1. cubic Ag1 Mg4 Pt3 Sb4 (P-43m): PET-OMAD-S (machine-learned potential) speed of sound (shear waves, polycrystal) 1.911 km/s, Debye temperature derived from elastic moduli 231.2 K
2. monoclinic Al1 Na1 S2 (C2): PET-OMat-S (machine-learned potential) (remark: without LO-TO splitting) ω_max(Γ) 510 cm^-1
3. L12 TiIr3 (Pm-3m): HSE12s (remark: without LO-TO splitting) ω_max(Γ) 209 cm^-1
4. monoclinic La1 Sb2 Se2 Y3 (Pm), under biaxial strain of -0.5% in the (100) plane: DFT-HSE06 calculated Eg 0.00 eV
5. InGa6AlN8 (P-42m): r2SCAN+SOC volume per atom 11.7 Å³ per atom
6. orthorhombic Hf1 N1 Sc2 (Immm), under biaxial strain of -2.4% in the (001) plane: DFT-PBEsol density of electronic states g(E) within roughly 0.2 eV on either side of the Fermi level 0.774 states/eV per atom, ⟨vF⟩ 3.017 10⁵ m/s, strain-induced change in total energy 18.94 meV/atom, mean in-plane stress σ∥ (positive = tensile) -7.510 GPa
7. monoclinic As1 B4 N2 P1 (Pm): AM05 density of electronic states g(E) within roughly 0.2 eV on either side of the Fermi level 0.038 states/eV per atom
8. tetragonal Cu1 In2 (P4/nmm): DFT-HSE06 calculated Eg 0.00 eV